Calculated properties

AlC (P63/mmc, No. 194) / vdW-DF2 / D(E) averaged from about 0.2 eV below to about 0.2 eV above E_F 0.489 states/eV per atom / mean Fermi velocity ⟨v_F⟩ 4.703 10⁵ m/s
ThFe2 (Fd-3m, No. 227), no spin / r2SCAN meta-GGA / D(E) averaged from about 0.2 eV below to about 0.2 eV above E_F 1.651 states/eV per atom
SnPtSe4 (P-3m1), -0.5% biaxial strain in the (0001) plane / rVV10 / D(E) averaged from about 0.2 eV below to about 0.2 eV above E_F 0.176 states/eV per atom / strain-induced change in total energy 0.411 meV per atom / mean biaxial stress (tension positive) -0.584 GPa
Cd4SSe2Te (P4mm, No. 99) / PW91 / D(E) averaged from about 0.2 eV below to about 0.2 eV above E_F 0.166 states/eV per atom
TaN (P63mc) / r2SCAN meta-GGA / D(E) averaged from about 0.2 eV below to about 0.2 eV above E_F 0.172 states/eV per atom / mean Fermi velocity ⟨v_F⟩ 2.544 10⁵ m/s / Hill-averaged shear modulus G_H 79.47 GPa / Hill-averaged Young's modulus 216.6 GPa / energy relative to the P-62m phase 453.1 meV per atom / Poisson's ratio (Voigt–Reuss–Hill average) 0.363 [lab value: TaN (hcp): Young's modulus 575.6 GPa]
CrNbN2 (R-3m) / r2SCAN meta-GGA (remark: doubtful: it relaxed to a cell whose proportions differ from the given one's by over 8%) / D(E) averaged from about 0.2 eV below to about 0.2 eV above E_F 0.496 states/eV per atom / mean Fermi velocity ⟨v_F⟩ 4.301 10⁵ m/s / spin polarisation of the electronic states near the Fermi level 35.68 % / maximum spin magnetic moment on a single atom 2.717 μ_B
Li2LaIn (Fm-3m, No. 225), on the lattice of Li2MgIn / DFT (PBE) / D(E) averaged from about 0.2 eV below to about 0.2 eV above E_F 0.223 states/eV per atom / mean Fermi velocity ⟨v_F⟩ 3.809 10⁵ m/s
NbRe5 (Cmmm, No. 65) / DFT-LDA / D(E) averaged from about 0.2 eV below to about 0.2 eV above E_F 0.934 states/eV per atom